Simulation summary

r2SCAN+rVV10 predicts that barium lanthanum telluride (Ba$_{3}$LaTe$_{4}$) [Cmmm] has a bulk modulus of 38 GPa.
r2SCAN gives barium palladium gallium silicide (Ba$_{2}$Pd$_{6}$GaSi) [C2/m] a resistivity times mean free path along worst axis of 32.1 ×10⁻¹⁶ Ω m².
r2SCAN gives TiRh4Zn2In [P4/mmm] a states at the Fermi level of 0.21 per eV per atom.
r2SCAN predicts that Au$_{2}$Ga$_{2}$Al intermetallic [P6$_{3}$/mmc] has a unscreened plasma energy of free electrons of 6.98 eV, a least unscreened plasma energy over polarisations of 5.24 eV, a lowest plasmon of 12.05 eV, a sunlight absorbed by an opaque piece of 31 %, a daylight through a 10 nm film of 17 % and a width of hyperbolic range of 0.12 eV.
r2SCAN predicts that sodium lithium gold oxide (Na$_{2}$Li$_{3}$AuO$_{4}$) [C2/m] has an electrons per atom (filled shells, Au 5d) of 8.8, a band centre from the valence band top (filled shells, Au 5d) of -4.11 eV, an electrons per atom (filled shells, O 2p) of 5.2 and a band centre from the valence band top (filled shells, O 2p) of -1.95 eV.
r2SCAN gives La$_{2}$AgZn$_{4}$Ga$_{3}$ intermetallic [P-4m2] a mean Bader basin volume (La) of 23.1 Å³, a mean Bader basin volume (Ag) of 21.6 Å³, a mean Bader basin volume (Zn) of 17.4 Å³ and a mean Bader basin volume (Ga) of 20.3 Å³.
r2SCAN gives PtAu$_{5}$ intermetallic [Cmmm] an electrons per atom (filled shells, Pt 5d) of 9.2, a band centre from the Fermi level (filled shells, Pt 5d) of -2.38 eV, an electrons per atom (filled shells, Au 5d) of 9.7 and a band centre from the Fermi level (filled shells, Au 5d) of -4.27 eV.
r2SCAN gives ordered Ti$_{7}$Ta$_{0.5}$Nb$_{0.5}$ [Amm2] a mean Bader charge (Ti) of 0.23 e, a mean Bader charge (Ta) of -1.86 e and a mean Bader charge (Nb) of -1.32 e.